First-principles data

* a-In–Ga–Zn–O with cation ratio In:Ga:Zn = 1:3:6, Zn atom (bonded to 4 O at 1.92 to 2.10 Å), no defects, quench #8: LAK on r²SCAN geometries (remark: such values missed their lab check; a learned potential made the glass) ⁶⁷Zn quadrupolar coupling constant C_Q 20.5 MHz
* amorphous indium zinc oxide with an atomic In:Zn ratio of 1:2, Zn atom (bonded to 4 O at 1.92 to 2.07 Å) (the lower in coupling of 2 such), no defects, quench #4: LAK on r²SCAN geometries (remark: such values missed their lab check; a learned potential made the glass) ⁶⁷Zn quadrupolar coupling constant C_Q -22.6 MHz
* a-In–Ga–Zn–O with cation ratio In:Ga:Zn = 1:4:1, Zn atom (bonded to 4 O; to 5 O without the defect; 2.62 Å from the defect) at interstitial H (charge -1; as H on metal; nearest metals In at 1.9 Å, Ga at 1.9 Å, Zn at 2.6 Å, Ga at 2.8 Å and Zn at 3.1 Å): r2SCAN (remark: such values missed their lab check; a learned potential made the glass; usually not the lowest form at this charge; includes a lasting rearrangement of the glass; the sign means little, as η is near 1) ⁶⁷Zn quadrupolar coupling constant C_Q -28.8 MHz, electric-field-gradient (EFG) asymmetry η 0.93
* amorphous Ga-Zn oxide (Ga:Zn = 1:2), Zn atom (bonded to 4 O; 3.27 Å from the defect) at an O vacancy holding two H (charge 0; as two H on metals; the missing O was bonded to 1 Ga and 3 Zn; nearest metals Ga at 1.8 Å, Zn at 2.1 Å, Zn at 2.2 Å, Zn at 3.1 Å and Zn at 3.2 Å): r2SCAN (remark: such values missed their lab check; a learned potential made the glass; includes a lasting rearrangement of the glass) ⁶⁷Zn quadrupolar coupling constant C_Q -19.0 MHz, electric-field-gradient (EFG) asymmetry η 0.76
* amorphous gallium zinc oxide with an atomic Ga:Zn ratio of 1:1, Zn atom (with a share of the trapped electrons; neighbours O at 1.94, 2.01 and 2.16 Å; nearest metal Ga at 2.53 Å; 1.73 Å from the defect) at an O vacancy with one H 2.5 Å away (charge -1; as H on metal; the missing O was bonded to 1 Ga and 2 Zn; the metals nearest to the vacant site are Ga at 1.6 Å, Zn at 1.7 Å, Zn at 2.2 Å, Ga at 2.9 Å and Ga at 3.3 Å): LAK on r²SCAN geometries (remark: such values missed their lab check; a learned potential made the glass; metals trap two of the electrons; the sign means little, as η is near 1) ⁶⁷Zn quadrupolar coupling constant C_Q 23.8 MHz, electric-field-gradient (EFG) asymmetry η 0.92
* amorphous gallium zinc oxide with an atomic Ga:Zn ratio of 5:1, Zn atom (neighbours O at 1.93, 1.95 and 1.97 Å; H at 1.64 Å; nearest metal Ga at 2.92 Å; 1.64 Å from the defect) at an O vacancy with one H 2.2 Å away (charge -1; as H on metal; the missing O was bonded to 2 Ga and 1 Zn; the metals nearest to the vacant site are Ga at 1.4 Å, Ga at 1.6 Å, Zn at 2.4 Å, Ga at 2.7 Å and Zn at 3.1 Å): LAK on r²SCAN geometries (remark: such values missed their lab check; a learned potential made the glass; metals trap two of the electrons) ⁶⁷Zn quadrupolar coupling constant C_Q -13.7 MHz, electric-field-gradient (EFG) asymmetry η 0.54
* amorphous indium zinc oxide with an atomic In:Zn ratio of 1:5, Zn atom (bonded to 4 O; to 5 O without the defect; 3.03 Å from the defect) at interstitial H (charge +1; as a hydroxyl; nearest metals Zn at 2.2 Å, Zn at 2.4 Å, Zn at 2.5 Å, Zn at 2.6 Å and Zn at 3.0 Å): HSE06 on r²SCAN geometries (remark: such values missed their lab check; a learned potential made the glass; includes a lasting rearrangement of the glass) ⁶⁷Zn quadrupolar coupling constant C_Q 22.3 MHz
* a-In–Ga–Zn–O with cation ratio In:Ga:Zn = 5:1:3, Zn atom (bonded to 5 O; to 4 O without the defect; 3.18 Å from the defect) at interstitial H (charge -1; as a hydroxyl; nearest metals Zn at 2.5 Å, Zn at 2.8 Å, In at 2.8 Å, In at 2.8 Å and Zn at 2.8 Å): LAK on r²SCAN geometries (remark: such values missed their lab check; a learned potential made the glass; it may ionize in a larger cell; metals trap two of the electrons, and in HSE06 such forms are almost never as stable as charge +1; includes a lasting rearrangement of the glass; the sign means little, as η is near 1) ⁶⁷Zn quadrupolar coupling constant C_Q -23.8 MHz
* amorphous In-Ga-Zn oxide (In:Ga:Zn = 1:2:1), Zn atom (bonded to 4 O at 1.90 to 2.04 Å), defect-free, quenched sample 6: r²SCAN with semicore states (remark: such values missed their lab check; a learned potential made the glass) ⁶⁷Zn quadrupolar coupling constant C_Q 25.6 MHz
* am-InGaZnO₄, Zn atom (with a share of the trapped electrons; neighbours O at 1.92, 1.99 and 2.04 Å; nearest metal Zn at 2.47 Å; 1.81 Å from the defect) at an O vacancy with one H 2.7 Å away (charge -1; as H on metal; the missing O was bonded to 1 In and 2 Zn; the metals nearest to the vacant site are Zn at 1.2 Å, Zn at 1.8 Å, In at 2.3 Å, Ga at 2.9 Å and Ga at 2.9 Å): LAK on r²SCAN geometries (remark: such values missed their lab check; a learned potential made the glass; metals trap two of the electrons, and in HSE06 such forms are almost never as stable as charge +1) ⁶⁷Zn quadrupolar coupling constant C_Q -14.8 MHz, electric-field-gradient (EFG) asymmetry η 0.47
* amorphous gallium zinc oxide with an atomic Ga:Zn ratio of 2:1, Zn atom (bonded to 3 O and 1 H; to 4 O without the defect; 1.84 Å from the defect) at an O vacancy holding one H (charge +1; as H on metal; the missing O was bonded to 2 Ga and 1 Zn; nearest metals Zn at 1.9 Å, Ga at 2.0 Å, Ga at 2.5 Å, Ga at 3.1 Å and Ga at 3.2 Å): r2SCAN (remark: such values missed their lab check; a learned potential made the glass) ⁶⁷Zn quadrupolar coupling constant C_Q 29.5 MHz, electric-field-gradient (EFG) asymmetry η 0.84
* a-In–Ga–Zn–O with cation ratio In:Ga:Zn = 2:1:3, Zn atom (bonded to 5 O; 3.49 Å from the defect) at interstitial H (charge +1; as a hydroxyl; nearest metals In at 2.5 Å, Zn at 2.6 Å, In at 2.6 Å, Zn at 2.7 Å and Zn at 2.8 Å): HSE06 on r²SCAN geometries (remark: such values missed their lab check; a learned potential made the glass) ⁶⁷Zn quadrupolar coupling constant C_Q 13.7 MHz
* amorphous Ga-Zn oxide (Ga:Zn = 1:5), Zn atom (bonded to 4 O; 3.96 Å from the defect) (the lower in coupling of 2 such) at an O vacancy (charge +2; the missing O was bonded to 1 Ga and 3 Zn; nearest metals Zn at 2.3 Å, Zn at 2.4 Å, Zn at 2.5 Å, Ga at 3.1 Å and Zn at 3.4 Å): r2SCAN (remark: such values missed their lab check; a learned potential made the glass; includes a lasting rearrangement of the glass) ⁶⁷Zn quadrupolar coupling constant C_Q 18.5 MHz, electric-field-gradient (EFG) asymmetry η 0.86
* amorphous In-Ga-Zn oxide (In:Ga:Zn = 5:1:6), Zn atom (bonded to 4 O; to 5 O without the defect; 3.89 Å from the defect) at interstitial H (charge -1; as a hydroxyl; nearest metals In at 2.6 Å, In at 2.6 Å, In at 2.6 Å, Ga at 2.7 Å and Zn at 2.9 Å): r2SCAN (remark: such values missed their lab check; a learned potential made the glass; it may ionize in a larger cell; metals trap two of the electrons, and in HSE06 such forms are almost never as stable as charge +1; includes a lasting rearrangement of the glass; the sign means little, as η is near 1) ⁶⁷Zn quadrupolar coupling constant C_Q -15.4 MHz, electric-field-gradient (EFG) asymmetry η 0.90
* a-In–Ga–Zn–O with cation ratio In:Ga:Zn = 1:1:4, Zn atom (bonded to 4 O; 3.08 Å from the defect) at interstitial H (charge -1; as H on metal; nearest metals Zn at 1.6 Å, Zn at 1.7 Å, In at 2.9 Å, In at 2.9 Å and Zn at 3.0 Å): r2SCAN (remark: such values missed their lab check; a learned potential made the glass; usually not the lowest form at this charge) ⁶⁷Zn quadrupolar coupling constant C_Q -10.6 MHz, electric-field-gradient (EFG) asymmetry η 0.65
* amorphous In-Zn oxide (In:Zn = 5:1), Zn atom (bonded to 4 O; to 5 O without the defect; 2.84 Å from the defect) at interstitial H (charge +1; as a hydroxyl; nearest metals In at 2.6 Å, In at 2.6 Å, In at 2.6 Å, In at 2.8 Å and Zn at 2.8 Å): HSE06 on r²SCAN geometries (remark: such values missed their lab check; a learned potential made the glass; includes a lasting rearrangement of the glass) ⁶⁷Zn quadrupolar coupling constant C_Q -23.0 MHz
* amorphous In-Zn oxide (In:Zn = 2:1), Zn atom (bonded to 4 O at 1.88 to 2.08 Å), defect-free, quenched sample 4: LAK on r²SCAN geometries (remark: such values missed their lab check; a learned potential made the glass) ⁶⁷Zn quadrupolar coupling constant C_Q 22.9 MHz
* a-In–Ga–Zn–O with cation ratio In:Ga:Zn = 1:1:2, Zn atom (bonded to 4 O at 1.88 to 2.32 Å), no defects, quench #7: r²SCAN with semicore states (remark: such values missed their lab check; a learned potential made the glass) ⁶⁷Zn quadrupolar coupling constant C_Q 35.6 MHz
* amorphous In-Zn oxide (In:Zn = 1:1), Zn atom (bonded to 4 O at 1.95 to 2.00 Å) (the higher in coupling of 2 such), defect-free, quenched sample 7: r²SCAN with semicore states (remark: such values missed their lab check; a learned potential made the glass) ⁶⁷Zn quadrupolar coupling constant C_Q 18.1 MHz
* amorphous indium zinc oxide with an atomic In:Zn ratio of 1:3, Zn atom (bonded to 4 O; 2.38 Å from the defect) at interstitial H (charge +1; as a hydroxyl; nearest metals Zn at 2.4 Å, Zn at 2.5 Å, Zn at 2.7 Å, In at 2.8 Å and Zn at 3.0 Å): LAK on r²SCAN geometries (remark: such values missed their lab check; a learned potential made the glass) ⁶⁷Zn quadrupolar coupling constant C_Q 12.1 MHz
* amorphous In-Ga-Zn oxide (In:Ga:Zn = 3:1:1), Zn atom (bonded to 4 O at 1.95 to 2.00 Å), defect-free, quenched sample 6: r²SCAN with semicore states (remark: such values missed their lab check; a learned potential made the glass) ⁶⁷Zn quadrupolar coupling constant C_Q -17.2 MHz
* a-In–Ga–Zn–O with cation ratio In:Ga:Zn = 4:1:1, Zn atom (bonded to 3 O; to 4 O without the defect; 2.49 Å from the defect) at an O vacancy (charge 0; the missing O was bonded to 3 In and 1 Zn; nearest metals In at 1.9 Å, In at 2.2 Å, Zn at 2.5 Å, In at 2.6 Å and Ga at 3.2 Å): HSE06 on r²SCAN geometries (remark: such values missed their lab check; a learned potential made the glass) ⁶⁷Zn quadrupolar coupling constant C_Q 54.1 MHz
* a-In–Ga–Zn–O with cation ratio In:Ga:Zn = 1:3:2, Zn atom (bonded to 5 O and 1 H; to 6 O without the defect; 1.87 Å from the defect) at an O vacancy with one H 3.9 Å away (charge -1; as H on metal; the missing O was bonded to 1 Ga and 3 Zn; the metals nearest to the vacant site are Ga at 1.6 Å, Zn at 1.6 Å, Ga at 2.0 Å, Ga at 3.2 Å and Ga at 3.3 Å): LAK on r²SCAN geometries (remark: such values missed their lab check; a learned potential made the glass; it may ionize in a larger cell; metals trap two of the electrons, and in HSE06 such forms are almost never as stable as charge +1) ⁶⁷Zn quadrupolar coupling constant C_Q 10.5 MHz
* a-In–Ga–Zn–O with cation ratio In:Ga:Zn = 2:3:1, Zn atom (bonded to 4 O; to 5 O without the defect; 2.26 Å from the defect) at an O vacancy with one H 6.0 Å away (charge -1; as H on metal; the missing O was bonded to 1 In and 2 Ga; the metals nearest to the vacant site are In at 2.0 Å, Zn at 2.3 Å, Ga at 2.5 Å, Ga at 3.0 Å and In at 3.1 Å): r2SCAN (remark: such values missed their lab check; a learned potential made the glass; it may ionize in a larger cell; metals trap two of the electrons, and in HSE06 such forms are almost never as stable as charge +1) ⁶⁷Zn quadrupolar coupling constant C_Q 17.1 MHz, electric-field-gradient (EFG) asymmetry η 0.72